At the PBEsol ΔSCF on r2SCAN geometries level, a nearest-neighbor C$_{\mathrm{S}}$–W$_{\mathrm{Mo}}$ pair in 2H-molybdenum disulfide (2H polytype, at the measured lattice, charge 0, atom: Mo with 1 C at 2.02 Å and 5 S at 2.41 to 2.44 Å, 2.0 Å from the defect) (remark: such values missed their lab check, which had only other elements) shows a Mo 3d XPS chemical shift relative to the defect-free host of -0.17 eV.